DFT results

* Co2Ni2InSb (P-6m2), neutral In vacancy, 36-atom cell: PBEsol (remark: not the ground state; doubtful) net spin magnetisation per cell 15.04 μ_B
* Mo$_6$CoAg (No. 200), Ag-site In, 1 in 4: HSE06 (remark: doubtful) net spin magnetisation per cell 11.99 μ_B
* TaCl$_3$Br (No. 71), Br-site S, 1 in 8: PBEsol net spin magnetisation per cell 1 μ_B, maximum local spin moment 0.453 μ_B
* Bi$_2$Ge$_3$O$_9$ (No. 176), O-site As (next to 1 Ge), 1 in 18: PBEsol net spin magnetisation per cell 1 μ_B, maximum local spin moment 0.354 μ_B
* LiNbO3-type MgTiO$_3$ (No. 161), Ti-site Mn, 25% Mn: TASK net spin magnetisation per cell 3 μ_B, maximum local spin moment 3.025 μ_B
* 3R-GaSe, Se-site Re (site 2 of 2), 1 in 14: LDA net spin magnetisation per cell 3 μ_B
* Ca$_2$Bi$_2$Se$_5$ (No. 164), Bi-site Mg, 1 in 8: rVV10 (remark: doubtful) net spin magnetisation per cell 0.395 μ_B, maximum local spin moment 0.049 μ_B
* SrTaNO$_2$ (No. 6), neutral Ta-site vacancy (next to 3 N and 3 O), 30-atom cell: PBEsol net spin magnetisation per cell 0.999 μ_B, maximum local spin moment 0.244 μ_B
* MgV2HfO6 (R3), neutral V vacancy (site 1 of 2), 40-atom cell: r2SCAN-L net spin magnetisation per cell 11 μ_B, maximum local spin moment 1.791 μ_B
* stannite Cu$_2$ZnGeSe$_4$, Cu-site Ru, 1 in 8: r2SCAN net spin magnetisation per cell 2.928 μ_B, maximum local spin moment 1.866 μ_B
* α-Mg$_2$C$_3$, Mg-site Mn, 1 in 16: r2SCAN+rVV10 net spin magnetisation per cell 5 μ_B, maximum local spin moment 4.022 μ_B
* Al$_6$BP$_7$ (No. 160), neutral P-site vacancy (site 4 of 7), 56-atom cell: r2SCAN (remark: doubtful) net spin magnetisation per cell 1 μ_B
* ordered Na$_{0.8}$Li$_{0.2}$I (No. 71), neutral I-site vacancy (site 1 of 3), 50-atom cell: r2SCAN net spin magnetisation per cell 1 μ_B, maximum local spin moment 0.037 μ_B
* ordered In$_{0.25}$Al$_{0.75}$P$_{0.5}$As$_{0.5}$ (No. 156), P-site Se (next to 1 Al and 3 In), 1 in 18: r2SCAN (remark: doubtful) net spin magnetisation per cell 0.444 μ_B, maximum local spin moment 0.007 μ_B
* 2H-Si, F on a lattice site, 1 in 36: LDA (remark: doubtful) net spin magnetisation per cell 0.001 μ_B, maximum local spin moment 0.000 μ_B
* zinc-blende InAs (No. 216), In-site Pt, 1 in 16: r2SCAN (remark: doubtful: the moment doesn't fit the electron count, so bands are partly filled on this k-mesh) net spin magnetisation per cell 1.887 μ_B, maximum local spin moment 0.500 μ_B
* CaZrTi$_2$O$_7$ (No. 5), O-site P (site 3 of 4), 1 in 21: r2SCAN+D3(BJ)-ATM net spin magnetisation per cell 1 μ_B, maximum local spin moment 0.463 μ_B
* Hf$_2$TaPt$_9$ (No. 123), Hf-site Ti, 1 in 4: r2SCAN (remark: doubtful) net spin magnetisation per cell 0.957 μ_B
* Ca2SnO4 (Pbam), Be substituting for Sn, 1 in 4: AM05 net spin magnetisation per cell 1.999 μ_B, maximum local spin moment 0.441 μ_B
* pyrochlore In$_2$Ge$_2$O$_7$, Ge-site Ga, 1 in 8: AM05 (remark: doubtful: the moment doesn't fit the electron count, so bands are partly filled on this k-mesh) net spin magnetisation per cell 0.879 μ_B, maximum local spin moment 0.056 μ_B
* Ir$_7$Co (No. 225), Co-site Pd, 1 in 4: r2SCAN (remark: doubtful) net spin magnetisation per cell 11.56 μ_B
* CaNiF$_6$ (No. 148), F-site O, 1 in 24: WC net spin magnetisation per cell 1 μ_B, maximum local spin moment 0.938 μ_B
* GdCu4In (F-43m), Hf substituting for Gd, 1 in 4: HSE12s (remark: doubtful) net spin magnetisation per cell 21.25 μ_B, maximum local spin moment 6.952 μ_B
* TiVMo2O10 (P4), W substituting for Mo, 1 in 4: N12 net spin magnetisation per cell 2.001 μ_B, maximum local spin moment 0.861 μ_B